scalar-relativistic r²SCAN gives a single gas-phase pair of neutral Sn and Sb atoms (lowest electronic state found, spin-unrestricted) an expectation value of the S² operator with the atoms 2.4 Å apart of 0.76.
RPBE//rev-vdW-DF2 gives the reaction Mo(N(CH3)2)3(NH3)* → Mo(N(CH3)2)3* + NH3* on Mo/N-terminated β-Mo2N(001) (remark: this method puts whole depositions too far uphill; the program warned about an electronic state) an energy change of the surface reaction, each species adsorbed on its own of -1.59 eV.
HISS gives a near-interface Ga dangling bond with three N back-bonds at SiO2/GaN(1-100) (0.6 Å into the GaN from interface 1) (remark: one site in one model; the same calculation in HSE06 failed its lab check on Si and SiC) an effective correlation energy U_eff at charge state 0 of 1.03 eV.
HSE06 on r²SCAN geometries predicts that an O atom (of a hydroxyl; neighbours Zn at 2.01 Å (which has 4 O), In at 2.28 Å (6 O), In at 2.30 Å (5 O); H at 0.987 Å; 0.99 Å from the defect) at interstitial H (charge +1; as a hydroxyl; nearest metals Zn at 2.4 Å, In at 2.6 Å, In at 2.7 Å, Zn at 2.9 Å and Zn at 3.0 Å) in amorphous InGaZnO4 (cooled at 3 K/ps) (remark: such values missed their lab check; a learned potential made the glass) has a ¹⁷O C_Q of -4.98 MHz and an asymmetry parameter of the nuclear quadrupole interaction of 0.30.
LAK on r²SCAN geometries gives an In atom (bonded to 6 O; 3.51 Å from the defect) at interstitial H (charge -1; as H on metal; nearest metals Zn at 1.7 Å, In at 1.7 Å, Zn at 2.5 Å, In at 3.1 Å and In at 3.3 Å) in a-InGaZnO (In:Ga:Zn = 5:1:3) (remark: such values missed their lab check, which had only other elements; a learned potential made the glass; usually not the lowest form at this charge) a ¹¹⁵In NQCC (C_Q) of 185 MHz.
DFT-HSE06 predicts that Ru_In in c-indium(III) oxide (charge +2, spin 3/2, on the In site with 6 O at a mean 2.18 Å, about S6 symmetry, nucleus: In with 6 O at 2.10 to 2.33 Å, 3.36 Å from the atom with the most spin, mean of 6 alike) has a spin-up minus spin-down electron count in the atom's Voronoi cell of 0.008 electrons, a PAW-sphere s spin population of the atom of 0.003 electrons, a Np↑ − Np↓ in the atom's PAW sphere of 0.005 electrons and an atomic d spin population ρd (PAW sphere) of 0.002 electrons.
DFT-r2SCAN gives Si on As's site in cubic BAs (space group F-43m) (in its lowest form at each charge) (remark: not checked against measurements) an isotropic elastic dipole in charge state -1 with the Fermi level at the VBM (positive for lattice expansion) of -1.9 eV.
PBE0-D3(BJ)/SMD//B3LYP-D4 predicts that the aqueous cleavage of the Mo-O bond of MoO2(OH)-OMoO2OH (a cluster model of MoO3) by NH3 (3 further explicit waters, etchant at 1 mol/L, a path on which the metal first binds the new group) (remark: this method missed its lab check; includes the metal's uptake of water; the metal may hold too few waters; forms with a further bridge, which can be much lower, were left out) has a reactant-complex free energy at 25 °C, referenced to the free reactants of -69.2 kJ/mol, a Gibbs free energy of the first transition state (Mo-N bond formation and H transfer) relative to the separated reactants at 25 °C of 6.7 kJ/mol, a G(intermediate) − G(separated reactants) at 25 °C (bond intact, new non-aqua ligand on the metal) of -27.5 kJ/mol and a ΔGPC relative to isolated reactants (T = 25 °C) of -1.2 kJ/mol.
optB88-vdW//PBE0-D3(BJ) gives the gas-phase reaction BH2OCH(CH2N(CH3)2)(CH3) → CH3N(CH3)CH2CHCH2 + BH2OH (remark: the same calculation in ωB97M-V missed its lab check on main-group barriers) a ΔH‡(298 K), single step of 236.7 kJ/mol.
HSE06 + transition-state theory with r²SCAN prefactors gives V_O in amorphous In-Ga-Zn-O (In:Ga:Zn = 3:1:1 at. ratio) (168-atom sample no. 5) (remark: a learned potential made the glass; not checked against measurements; corrected for the glass's own relaxation) a log₁₀ D_eff (cm² s⁻¹) at 100 °C, accounting for trapping in charge state 0, with the Fermi level at the conduction-band minimum of -13.9, a log₁₀ D_eff (cm² s⁻¹) at 200 °C, accounting for trapping in charge state 0, with the Fermi level at the conduction-band minimum of -11.5, a log₁₀ D_eff (cm² s⁻¹) at 300 °C, accounting for trapping in charge state 0, with the Fermi level at the conduction-band minimum of -9.9 and a log₁₀ D_eff (cm² s⁻¹) at 400 °C, accounting for trapping in charge state 0, with the Fermi level at the conduction-band minimum of -8.9.
RPBE-D3//r²SCAN+rVV10 gives SiH3(NMe2) adsorbed on bare β-Ga2O3(010) (coverage 0.73 per nm², reacted: split into SiC2H8N (on Ga and O) and H (on Ga), 1 Si-H bond opened) (remark: not checked against measurements; the surface is metastable, as it has a lower form; other products may be lower) a reactive adsorption energy E_ads vs. gas-phase adsorbate (more negative = stronger binding) of -3.11 eV.
DFT-HSE06 predicts that B_N in β-silicon nitride (on the 2c site with 3 Si neighbours at a mean 1.73 Å) (remark: a charge may not be stable) has an upper limit of the stable charge-state range of 2 e.
harmonic transition-state theory on rev-vdW-DF2 predicts that the reaction WH2Cp2* + O* → WH2(cyclo[CCHCHCHCH])(Cp)* + OH* on W(110) (remark: this method missed its lab check on barriers; the barrier may be far too high, as the path may not begin at the reactant's lowest pose) has a log10 k_fwd (s⁻¹ per site, unit coverages) at 200 °C of -5.4, a log10 k_fwd (s⁻¹ per site, unit coverages) at 300 °C of -2.1, a log10 k_fwd (s⁻¹ per site, unit coverages) at 400 °C of 0.2 and a common logarithm of the rate constant of the back reaction in s⁻¹ per site, at 300 °C and unit coverages of 2.0.
HSE06-D3(BJ)//r²SCAN+rVV10 with a ωB97M-V cluster correction gives the etch step (*O)3Si(CH3) + H2O(g) → (*O)2Si(CH3)(OH) + *OH (H2O breaking the Si-O back bond) on amorphous SiO2 slab with 4.1 Si-bound CH3 groups per nm² of surface (at the Si that starts bonded to O at 1.61, O at 1.64, O at 1.66 and C at 1.84 Å, whose 1.66 Å bond breaks, 1.45 nm² cell) (remark: not checked against measurements; may include the release of crowding strain; one patch of a glass that a learned potential made; one site of one small amorphous model) a reaction energy from separated reactants to product of -1.04 eV.
DFT-r2SCAN predicts that an O vacancy (charge +1; the missing O was bonded to 1 In and 3 Zn; nearest metals Zn at 1.7 Å, Zn at 1.9 Å, In at 2.1 Å, Zn at 2.5 Å and Ga at 3.6 Å) in amorphous In-Ga-Zn oxide (In:Ga:Zn = 1:1:4) (remark: not checked against measurements; a learned potential made the glass; it may ionize in a larger cell; this form is never the stable one in HSE06) has an RMS field spread σB of the whole In, Ga and H EPR hyperfine pattern about its center of gravity of 41.8 mT, a standard deviation of the full EPR spectrum due to In, Ga and H hyperfine splittings excluding the largest-contributing nucleus of 5.7 mT and a spin participation ratio (as a fraction of a cell of about 160 atoms) of 0.090.
LC-ωPBE-D3(BJ)/SMD//B3LYP-D4 predicts that the aqueous cleavage of the Si-O bond of Si(C2H5)(OH)2-OSiH3 (a cluster model of a low-k film or a silane's monolayer) by HF (3 further explicit waters, etchant at 1 mol/L, associative path) (remark: this method missed its lab check) has a reactant-complex free energy at 25 °C, referenced to the free reactants of 21.9 kJ/mol, a G_rel of the 1st intermediate (adduct, T = 25 °C, referenced to separated reactants) of 72.7 kJ/mol, a G_rel of intermediate 2 (adduct, 25 °C, reference: reactants at infinite separation) of 50.8 kJ/mol and a ΔGPC relative to isolated reactants (T = 25 °C) of 16.8 kJ/mol.
RPBE predicts that a single Ru adatom on the Mo(110) surface whose outermost layer is one-quarter Ge (remark: the same calculation in r2SCAN+rVV10 missed its lab check on metal adatoms; the added element's arrangement is assumed) has an adatom adsorption energy, E_ads = E(slab+atom) − E(slab) − E(atom) of -5.012 eV.
r²SCAN on HSE06 geometries predicts that N_O in anatase (titanium dioxide) (charge +2, spin 1/2, about Cs symmetry, nucleus: O with 3 Ti at 1.90 to 1.98 Å, 2.69 Å from the atom with the most spin, mean of 2 alike) (remark: this charge is never the stable one) has a ¹⁷O nuclear quadrupole coupling e²Qq/h of -0.78 MHz and a spin-up minus spin-down electron count in the atom's Voronoi cell of 0.018 electrons.
rev-vdW-DF2//r²SCAN+rVV10 gives the reaction Ge (second layer) + Si (top layer) → Ge (top layer) + Si (second layer) (direct exchange between the top two layers; the two bonded atoms swap places directly, with no adatom or vacancy to help) on Si(001)-(2×1)-H surface with the in-plane lattice strained −3.0% from its unstrained value (2.22 nm² cell) (remark: not checked against measurements) an E_rxn of 0.08 eV.
B2GP-PLYP-D3(BJ)//ωB97X-D3(BJ) gives the gas-phase dissociation MoCpMe(CO) → MoCpMe + CO (remark: not checked against measurements; a ground state's spin is unsure) a bond cleavage energy at 0 K of 1.67 eV.
rev-vdW-DF2 gives CCHCH(C)O* → CCHCHO* + C* on Ru(0001) a C–C distance at the transition state (breaking bond) of 2.03 Å, an imaginary frequency of the transition state (magnitude, rigid slab) of 309 cm⁻¹, a net Bader charge on the adsorbate in the activated complex of -1.40 e and a ZPE correction to Ea,fwd of -0.08 eV.
HSE06+rVV10 on r²SCAN+rVV10 geometries predicts that one Al adatom on free-standing monolayer h-BN with a Stone-Wales defect (where it lands from above, in a periodic sheet of 72 atoms) (remark: the atom heals the defect) has an energy of the highest occupied state referenced to the atom-side vacuum level of -5.26 eV and an ε_LUMO relative to E_vac on the atom's side of -2.74 eV.
transition-state theory on r²SCAN+rVV10 predicts that the ligand transfer F* + BCl3 → Cl* + BFCl2, which hands Cl to a top La atom (originally bonded to 9 F) on LaF3(0001) facet (1.33 nm² cell) (remark: this method missed its lab check on barriers; the products lie above the transition state) has a log10 of the rate coefficient in s⁻¹ for crossing the activation barrier from the adsorbed state, 150 °C of 8.0, a log10 of the rate coefficient in s⁻¹ for crossing the activation barrier from the adsorbed state, 250 °C of 8.9 and a log10 of the rate coefficient in s⁻¹ for crossing the activation barrier from the adsorbed state, 350 °C of 9.5.
DFT-r2SCAN gives B_Si in hafnon (hafnium silicate) a number of unpaired electrons in the +1 charge state of 0.0, a number of unpaired electrons in the 0 charge state of 1 and a number of unpaired electrons in the -1 charge state of 0.0.